Calculated properties

We ran harmonic transition-state theory on rev-vdW-DF2 on the reaction CH3CH2C* → CH3CHC* + H* on Mo(321) (remark: this method missed its lab check on barriers) and found that its log10(k1/s⁻¹), forward step, T = 200 °C is 11.4, its log10(k1/s⁻¹), forward step, T = 300 °C is 11.7, its log10(k1/s⁻¹), forward step, T = 400 °C is 11.9 and its log10 of the reverse rate constant in s⁻¹ at 300 °C, per site at unit coverages is 6.0.

When the reaction AlCl3F* → AlCl3* + F* on Al-terminated Al3Ta(110) is calculated with harmonic transition-state theory on r2SCAN+rVV10//rev-vdW-DF2 (remark: the same calculation in rev-vdW-DF2 missed its lab check on barriers), the log10(k1/s⁻¹), forward step, T = 200 °C is 8.8, the log10(k1/s⁻¹), forward step, T = 300 °C is 9.5, the log10(k1/s⁻¹), forward step, T = 400 °C is 10.0 and the log10 of the reverse rate constant in s⁻¹ at 300 °C, per site at unit coverages is 10.5.

When the bond scission of adsorbed CH3CHO that gives CH3CO* and H* on rhodium (111) is calculated with harmonic transition-state theory on rev-vdW-DF2 (remark: this method missed its lab check on barriers; the saddle is mainly another motion than the bond's breaking), the log10(k1/s⁻¹), forward step, T = 200 °C is 11.5, the log10(k1/s⁻¹), forward step, T = 300 °C is 11.9, the log10(k1/s⁻¹), forward step, T = 400 °C is 12.2, the log10 of the reverse rate constant in s⁻¹ at 300 °C, per site at unit coverages is 4.4 and the log10 of the reaction probability per gas-surface collision at 300 °C is 0.0.

We ran harmonic transition-state theory on optB88-vdW//rev-vdW-DF2 on the reaction Al(CH3CH(CH2)CH3)2(Cp)* → Al(CH3CH(CH2)CH3)2* + (Cp)* on Al-terminated RuAl(100) (remark: the same calculation in rev-vdW-DF2 missed its lab check on barriers; no saddle, and the path may rise further) and found that its log10(k1/s⁻¹), forward step, T = 200 °C is 11.6, its log10(k1/s⁻¹), forward step, T = 300 °C is 11.7, its log10(k1/s⁻¹), forward step, T = 400 °C is 11.8, its log10 of the reverse rate constant in s⁻¹ at 300 °C, per site at unit coverages is 10.5 and its log10 of the reaction probability per gas-surface collision at 300 °C is 0.0.

We ran harmonic transition-state theory on rev-vdW-DF2 on the reaction Ni(NO)* → Ni* + NO* on Ni/Si-terminated NiSi(111) (remark: this method missed its lab check on barriers; the surface itself rearranges) and found that its log10(k1/s⁻¹), forward step, T = 200 °C is 5.2, its log10(k1/s⁻¹), forward step, T = 300 °C is 6.2, its log10(k1/s⁻¹), forward step, T = 400 °C is 7.0 and its log10 of the reverse rate constant in s⁻¹ at 300 °C, per site at unit coverages is 1.5.

We ran harmonic transition-state theory on rev-vdW-DF2 on the reaction NH3* + O* → NH2* + OH* on Ru(0001) (remark: this method missed its lab check on barriers) and found that its log10(kf/s⁻¹) at 200 °C, per site at unit coverages is 1.0, its log10(kf/s⁻¹) at 300 °C, per site at unit coverages is 3.0, its log10(kf/s⁻¹) at 400 °C, per site at unit coverages is 4.4 and its log10 of the reverse rate constant in s⁻¹ at 300 °C, per site at unit coverages is 8.0.

When the elementary step SiH3CH3* → CH3* + SiH3* on Ti5Si3(0001) with mixed Si/Ti termination is calculated with harmonic transition-state theory on rev-vdW-DF2 (remark: this method missed its lab check on barriers; the program warned about an electronic state; it probably has a faster way to split), the log10(k1/s⁻¹), forward step, T = 200 °C is 1.1, the log10(k1/s⁻¹), forward step, T = 300 °C is 3.2, the log10(k1/s⁻¹), forward step, T = 400 °C is 4.7, the log10 of the reverse rate constant in s⁻¹ at 300 °C, per site at unit coverages is -1.9 and the log10 of the reaction probability per gas-surface collision at 300 °C is 0.0.

We ran harmonic transition-state theory on RPBE//rev-vdW-DF2 on dissociation of adsorbed Al(CH3)Cl into Al(CH3)* and Cl* on Al-terminated θ-CuAl2(001) and found that its log10(k1/s⁻¹), forward step, T = 200 °C is 9.3, its log10(k1/s⁻¹), forward step, T = 300 °C is 9.9, its log10(k1/s⁻¹), forward step, T = 400 °C is 10.4 and its log10 of the reverse rate constant in s⁻¹ at 300 °C, per site at unit coverages is 10.6.

When the reaction CH2NH2* → CHNH2* + H* on Si-terminated TaSi2(10-12) is calculated with harmonic transition-state theory on r2SCAN+rVV10//rev-vdW-DF2 (remark: the same calculation in rev-vdW-DF2 missed its lab check on barriers), the log10(k1/s⁻¹), forward step, T = 200 °C is 0.7, the log10(k1/s⁻¹), forward step, T = 300 °C is 2.8 and the log10(k1/s⁻¹), forward step, T = 400 °C is 4.3.

We ran harmonic transition-state theory on optB88-vdW//rev-vdW-DF2 on the reaction CH* → C* + H* on Si-terminated tetragonal WSi2(112) (remark: the same calculation in rev-vdW-DF2 missed its lab check on barriers; the surface itself rearranges) and found that its log10(k1/s⁻¹), forward step, T = 200 °C is -5.6, its log10(k1/s⁻¹), forward step, T = 300 °C is -2.3, its log10(k1/s⁻¹), forward step, T = 400 °C is 0.0 and its log10 of the reverse rate constant in s⁻¹ at 300 °C, per site at unit coverages is 3.6.

We ran harmonic transition-state theory on rev-vdW-DF2 on the reaction Ti(N(CH3)2)Cl* → Ti(N(CH3)2)* + Cl* on Si-terminated C54-TiSi2(111) (remark: this method missed its lab check on barriers) and found that its log10(k1/s⁻¹), forward step, T = 200 °C is 5.4, its log10(k1/s⁻¹), forward step, T = 300 °C is 6.9, its log10(k1/s⁻¹), forward step, T = 400 °C is 7.9 and its log10 of the reverse rate constant in s⁻¹ at 300 °C, per site at unit coverages is 11.1.

When the elementary step CH3N(CH2)CH2CHN(CH2)CH3* → CH3NCH2CHN(CH2)CH3* + CH2* on CoSi(100) with mixed Co/Si termination is calculated with harmonic transition-state theory on optB88-vdW//rev-vdW-DF2 (remark: the same calculation in rev-vdW-DF2 missed its lab check on barriers), the log10(k1/s⁻¹), forward step, T = 200 °C is 3.0, the log10(k1/s⁻¹), forward step, T = 300 °C is 4.8, the log10(k1/s⁻¹), forward step, T = 400 °C is 6.2 and the log10 of the reverse rate constant in s⁻¹ at 300 °C, per site at unit coverages is 1.5.

When the bond scission of adsorbed CHCHCC(C)O that gives CCHCC(C)O* and H* on iridium (211) is calculated with harmonic transition-state theory on optB88-vdW//rev-vdW-DF2 (remark: the same calculation in rev-vdW-DF2 missed its lab check on barriers), the log10(k1/s⁻¹), forward step, T = 200 °C is 4.5, the log10(k1/s⁻¹), forward step, T = 300 °C is 6.0, the log10(k1/s⁻¹), forward step, T = 400 °C is 7.1 and the log10 of the reverse rate constant in s⁻¹ at 300 °C, per site at unit coverages is 6.4.

When NiF* + * → Ni* + F* on Si-terminated NiSi2(111), with * a surface site is calculated with harmonic transition-state theory on RPBE//rev-vdW-DF2 (remark: the saddle is mainly another motion than the bond's breaking), the log10(k1/s⁻¹), forward step, T = 200 °C is 11.8, the log10(k1/s⁻¹), forward step, T = 300 °C is 11.8, the log10(k1/s⁻¹), forward step, T = 400 °C is 11.9 and the log10 of the reverse rate constant in s⁻¹ at 300 °C, per site at unit coverages is -0.8.

We ran harmonic transition-state theory on optB88-vdW//rev-vdW-DF2 on the reaction CH2C(CH2)C(CH2)CH2* → CH2C(CH)C(CH2)CH2* + H* on Ru/Si-terminated CsCl-type RuSi(110) (remark: the same calculation in rev-vdW-DF2 missed its lab check on barriers) and found that its log10(k1/s⁻¹), forward step, T = 200 °C is 2.7, its log10(k1/s⁻¹), forward step, T = 300 °C is 4.4, its log10(k1/s⁻¹), forward step, T = 400 °C is 5.6 and its log10 of the reverse rate constant in s⁻¹ at 300 °C, per site at unit coverages is 9.5.

When SiF2CH3* ⟶ SiFCH3* + F* at the Si-terminated (011) facet of RhSi (MnP structure type, lattice constants b < a < c) is calculated with harmonic transition-state theory on optB88-vdW//rev-vdW-DF2 (remark: the same calculation in rev-vdW-DF2 missed its lab check on barriers; the saddle has no imaginary mode on a rigid slab), the log10(k1/s⁻¹), forward step, T = 200 °C is 11.7, the log10(k1/s⁻¹), forward step, T = 300 °C is 11.8, the log10(k1/s⁻¹), forward step, T = 400 °C is 11.8 and the log10 of the reverse rate constant in s⁻¹ at 300 °C, per site at unit coverages is 7.7.

When the surface reaction TiI4* + AlCl3* → AlCl3I* + TiI3* on the Al-terminated γ-TiAl(110) surface is calculated with harmonic transition-state theory on r2SCAN+rVV10//rev-vdW-DF2 (remark: the same calculation in rev-vdW-DF2 missed its lab check on barriers; the energy of spin polarization is rev-vdW-DF2's; an adsorbed state has a lower form, perhaps behind a barrier; DFT didn't follow the whole path; the slab's lower magnetic state isn't used), the log10(kf/s⁻¹) at 200 °C, per site at unit coverages is 11.0, the log10(kf/s⁻¹) at 300 °C, per site at unit coverages is 11.2 and the log10(kf/s⁻¹) at 400 °C, per site at unit coverages is 11.3.

We ran harmonic transition-state theory on r2SCAN+rVV10//rev-vdW-DF2 on the reaction TiCpN* → Ti(Cp)* + N* on N/Ti-terminated TiN(100) (remark: the same calculation in rev-vdW-DF2 missed its lab check on barriers) and found that its log10(k1/s⁻¹), forward step, T = 200 °C is -18.7, its log10(k1/s⁻¹), forward step, T = 300 °C is -13.0, its log10(k1/s⁻¹), forward step, T = 400 °C is -9.0 and its log10 of the reverse rate constant in s⁻¹ at 300 °C, per site at unit coverages is 11.7.

When the reaction N2H4* → NH2NH* + H* on Hf/N-terminated HfN(100) is calculated with harmonic transition-state theory on RPBE//rev-vdW-DF2 (remark: the program warned about an electronic state; the barrier may be too low, as DFT didn't follow the whole path), the log10(k1/s⁻¹), forward step, T = 200 °C is 6.5, the log10(k1/s⁻¹), forward step, T = 300 °C is 7.6, the log10(k1/s⁻¹), forward step, T = 400 °C is 8.4 and the log10 of the reverse rate constant in s⁻¹ at 300 °C, per site at unit coverages is -2.5.

We ran harmonic transition-state theory on r2SCAN+rVV10//rev-vdW-DF2 on the reaction Mo(H2O)(NH)* → Mo(NH)* + H2O* on Mo/N-terminated β-Mo2N(001) (remark: the same calculation in rev-vdW-DF2 missed its lab check on barriers) and found that its log10(k1/s⁻¹), forward step, T = 200 °C is 6.7, its log10(k1/s⁻¹), forward step, T = 300 °C is 7.7 and its log10(k1/s⁻¹), forward step, T = 400 °C is 8.4.

We ran harmonic transition-state theory on r2SCAN+rVV10//rev-vdW-DF2 on Ti(C2H5)F3* → Ti(C2H4)F3* + H* on the Al-terminated Al3Ti(110) surface (remark: the same calculation in rev-vdW-DF2 missed its lab check on barriers; the barrier may be too low, as DFT didn't follow the whole path) and found that its log10(k1/s⁻¹), forward step, T = 200 °C is 6.0, its log10(k1/s⁻¹), forward step, T = 300 °C is 7.2, its log10(k1/s⁻¹), forward step, T = 400 °C is 8.1 and its log10 of the reverse rate constant in s⁻¹ at 300 °C, per site at unit coverages is 10.6.

When the reaction Nb(N(CH3)2)* → Nb(CH3NCH2)* + H* on Si-terminated NbSi2(10-12) is calculated with harmonic transition-state theory on RPBE//rev-vdW-DF2 (remark: the barrier may be too low, as DFT didn't follow the whole path), the log10(k1/s⁻¹), forward step, T = 200 °C is 1.9, the log10(k1/s⁻¹), forward step, T = 300 °C is 3.8, the log10(k1/s⁻¹), forward step, T = 400 °C is 5.1 and the log10 of the reverse rate constant in s⁻¹ at 300 °C, per site at unit coverages is 6.7.

We ran harmonic transition-state theory on optB88-vdW//rev-vdW-DF2 on the bond scission of adsorbed BI3 that gives BI2* and I* on copper (111) (remark: the same calculation in rev-vdW-DF2 missed its lab check on barriers) and found that its log10(k1/s⁻¹), forward step, T = 200 °C is 12.4, its log10(k1/s⁻¹), forward step, T = 300 °C is 12.4, its log10(k1/s⁻¹), forward step, T = 400 °C is 12.4, its log10 of the reverse rate constant in s⁻¹ at 300 °C, per site at unit coverages is 8.8 and its log10 of the reaction probability per gas-surface collision at 300 °C is 0.0.

We ran harmonic transition-state theory on rev-vdW-DF2 on the reaction Co(CH3CH(CH2)CH3)Cl* + H* → CoCl* + CH3CH(CH3)CH3* on Al/Co-terminated CoAl(110) (remark: this method missed its lab check on barriers; the program warned about an electronic state) and found that its log10(kf/s⁻¹) at 200 °C, per site at unit coverages is 3.5, its log10(kf/s⁻¹) at 300 °C, per site at unit coverages is 5.4, its log10(kf/s⁻¹) at 400 °C, per site at unit coverages is 6.7 and its log10 of the reverse rate constant in s⁻¹ at 300 °C, per site at unit coverages is 3.1.

We ran harmonic transition-state theory on RPBE//rev-vdW-DF2 on WOCl4* + SiH3* → WOCl3* + SiH3Cl* on W(110) and found that its log10(kf/s⁻¹) at 200 °C, per site at unit coverages is 6.8, its log10(kf/s⁻¹) at 300 °C, per site at unit coverages is 7.9, its log10(kf/s⁻¹) at 400 °C, per site at unit coverages is 8.6 and its log10 of the reverse rate constant in s⁻¹ at 300 °C, per site at unit coverages is 0.1.

We ran harmonic transition-state theory on rev-vdW-DF2 on SiCl3* → SiCl2* + Cl* on the Si-terminated Mo5Si3(110) surface (remark: this method missed its lab check on barriers) and found that its log10(k1/s⁻¹), forward step, T = 200 °C is 9.7, its log10(k1/s⁻¹), forward step, T = 300 °C is 10.2, its log10(k1/s⁻¹), forward step, T = 400 °C is 10.6 and its log10 of the reverse rate constant in s⁻¹ at 300 °C, per site at unit coverages is 2.8.

When SiHN(C(CH3)(NCH3))(CH3)* → Me-amd* + SiH* on the Si-terminated CoSi2(111) surface (Me-amd: N,N'-dimethylacetamidinate) is calculated with harmonic transition-state theory on r2SCAN+rVV10//rev-vdW-DF2 (remark: the same calculation in rev-vdW-DF2 missed its lab check on barriers), the log10(k1/s⁻¹), forward step, T = 200 °C is 1.6, the log10(k1/s⁻¹), forward step, T = 300 °C is 3.6, the log10(k1/s⁻¹), forward step, T = 400 °C is 5.0 and the log10 of the reverse rate constant in s⁻¹ at 300 °C, per site at unit coverages is 1.4.

When hydrogen transfer from adsorbed NH3 to the Si-terminated (10-11) surface of hexagonal MoSi2 to form adsorbed NH2 is calculated with harmonic transition-state theory on optB88-vdW//rev-vdW-DF2 (remark: the same calculation in rev-vdW-DF2 missed its lab check on barriers), the log10(k1/s⁻¹), forward step, T = 200 °C is 5.3, the log10(k1/s⁻¹), forward step, T = 300 °C is 6.6, the log10(k1/s⁻¹), forward step, T = 400 °C is 7.5, the log10 of the reverse rate constant in s⁻¹ at 300 °C, per site at unit coverages is -0.7 and the log10 of the reaction probability per gas-surface collision at 300 °C is -2.2.

We ran harmonic transition-state theory on RPBE//rev-vdW-DF2 on the reaction Me-amd* → CH3NC(CH3)NCH2* + H* on Al/Ni-terminated NiAl(110) (Me-amd: N,N'-dimethylacetamidinate) and found that its log10(k1/s⁻¹), forward step, T = 200 °C is -0.9, its log10(k1/s⁻¹), forward step, T = 300 °C is 1.4, its log10(k1/s⁻¹), forward step, T = 400 °C is 3.1 and its log10 of the reverse rate constant in s⁻¹ at 300 °C, per site at unit coverages is 5.8.

We ran harmonic transition-state theory on rev-vdW-DF2 on the reaction IrCp(CO)2* → Ir(CO)2* + (Cp)* on Al/Ir-terminated IrAl(110) (remark: this method missed its lab check on barriers; DFT didn't follow the whole path) and found that its log10(k1/s⁻¹), forward step, T = 200 °C is 8.4, its log10(k1/s⁻¹), forward step, T = 300 °C is 9.2, its log10(k1/s⁻¹), forward step, T = 400 °C is 9.8, its log10 of the reverse rate constant in s⁻¹ at 300 °C, per site at unit coverages is 7.0 and its log10 of the reaction probability per gas-surface collision at 300 °C is 0.0.

We ran harmonic transition-state theory on optB88-vdW//rev-vdW-DF2 on CH3N* → CH3* + N* on Al/Rh-terminated RhAl(110) (remark: the same calculation in rev-vdW-DF2 missed its lab check on barriers) and found that its log10(k1/s⁻¹), forward step, T = 200 °C is -7.2, its log10(k1/s⁻¹), forward step, T = 300 °C is -3.7, its log10(k1/s⁻¹), forward step, T = 400 °C is -1.2 and its log10 of the reverse rate constant in s⁻¹ at 300 °C, per site at unit coverages is 2.3.

We ran harmonic transition-state theory on rev-vdW-DF2 on the surface reaction SiO_ads → O_ads + Si_ads on the Si termination of IrSi(011) (unit cell with b < a < c) (remark: this method missed its lab check on barriers) and found that its log10(k1/s⁻¹), forward step, T = 200 °C is -4.3, its log10(k1/s⁻¹), forward step, T = 300 °C is -1.3, its log10(k1/s⁻¹), forward step, T = 400 °C is 0.8, its log10 of the reverse rate constant in s⁻¹ at 300 °C, per site at unit coverages is 10.1 and its log10 of the reaction probability per gas-surface collision at 300 °C is 0.0.